Within revTPSS, an ultrathin sheet of ordered W0.5Mo0.5Te2 is found to have an electron effective mass m* of 0.48 m₀.
Within GLLB-SC, tetragonal ordered Ba0.5Sr0.5TiO3 [No. 123] (on the lattice of BaSrHf2O6) (remark: doubtful) is found to have an electron effective mass m* of 0.90 m₀.
InGa4P5 [I-4m2] (on the lattice of InGa4As5) was studied in revPBE+D3(BJ), where its electron effective mass m* equals 0.05 m₀.
Within GLLB-SC, tetragonal CaCdHg6S8 [No. 111] (at 2 GPa) is found to have an electron effective mass m* of 0.11 m₀.
Within r²SCAN, orthorhombic Ba3In2O3Se3 [No. 44] (on the lattice of Ba3In2O3S3) is found to have an electron effective mass m* of 0.40 m₀.
monoclinic Ge2SiN4 [No. 11] was studied in GGA-PBE, where its electron effective mass m* equals 0.33 m₀.
Within LAK, BaSrZr2O6 [Pmm2] (+1.5% biaxial strain in the (001) plane) is found to have an electron effective mass m* of 0.55 m₀.
Within r²SCAN, monoclinic Rb4Pd3Ni3S8 [No. 5] (+1% biaxial strain in the (001) plane) is found to have an electron effective mass m* of 1.05 m₀.
Within r²SCAN, rhombohedral Cs4BaBr6 [No. 167] is found to have an electron effective mass m* of 0.40 m₀.
Within LDA, tetragonal strontium magnesium tungstate (+1% uniaxial strain along [001], other dimensions held) is found to have an electron effective mass m* of 1.14 m₀.
Within GGA-PBE, tetragonal KLaZr2O6 [No. 123] (remark: doubtful) is found to have an electron effective mass m* of 0.62 m₀.
Within r²SCAN, GeSiO4 [P-6m2] is found to have an electron effective mass m* of 0.52 m₀.
Within GFN1-xTB (tight binding), monoclinic Ti3GeO8 [No. 8] (+3% biaxial strain in the (100) plane, other dimensions held) (remark: doubtful: it relaxed to a cell whose proportions differ from the given one's by over 8%) is found to have an electron effective mass m* of 2.01 m₀.
Within WC, rhombohedral ordered Cd0.4Zn0.6S0.6Se0.4 [No. 160] (+1.6% biaxial strain in the (0001) plane, other dimensions held) is found to have an electron effective mass m* of 0.12 m₀.
half-Heusler TiPtGe [F-43m] was studied in GLLB-SC, where its electron effective mass m* equals 0.55 m₀.
SnSrTi2O6 [Amm2] was studied in GGA-PBEsol, where its electron effective mass m* equals 0.79 m₀.